Calculated properties

Within r²SCAN+rVV10, substitutional Cl on the Te site (Cl_Te) (3-fold site) in rhombohedral Fe3Te4 in R-3, rhombohedral (sublattice concentration 1/16) is found to have a density of states within about 0.4 eV of the Fermi level of 0.564 states/eV per atom, a spin polarisation near the Fermi level of 7.64 %, a net spin moment of the cell of 29.5 μB and a largest spin moment on one atom of 2.862 μB.
CaYRhGa in Amm2 was studied in BEEF-vdW (remark: doubtful: it includes the strain energy of another functional's geometry), where its energy of formation equals -0.6 eV per atom.
The (100) surface of SrNbIr in P4/nmm (9.1 Å film) was studied in LDA (remark: doubtful: it includes the strain energy of another functional's geometry), where its surface energy equals 1.7 J/m².
Within HSE, a (10-10) slab of trigonal Cd6Se5Te in P31m, trigonal (13.1 Å slab) is found to have an ionization potential of 6.2 eV.